Simulation summary

| Compound | Case | Functional | Remark | Result |
|---|---|---|---|---|
| clean C54-TiSi₂(001) slab | C atom (bonded to 2 H, O and C; one of 4 alike) of intact adsorbed Si(OEt)4, θ = 0.64 nm⁻² | r²SCAN on r²SCAN+rVV10 geometries | the thin slab distorts; the surface is metastable, as it has a lower form | Bader charge of C (ground state) 0.53 e; Bader charge of C (with the core hole, counting its charge) -0.59 e; adsorbate's gain of Bader electrons with the core hole (which overstates the charge transfer) 0.48; range of the initial-state C 1s shifts over the like atoms (highest less lowest) 0.36 eV |
| baddeleyite (zirconium(IV) oxide) | C(O)–Ge(Zr), charge -1, spin 1/2, on the O site with 4 Zr at a mean 2.21 Å, about C1 symmetry, nucleus: Ge with 3 O at 1.81 to 1.87 Å and 1 C at 1.91 Å, part of the defect, 1.91 Å from the atom with the most spin | r²SCAN on HSE06 geometries | this charge is never the stable one | quadrupole coupling eQVzz/h of ⁷³Ge 75.5 MHz; net spin on the atom (in its Voronoi cell) -0.004 electrons |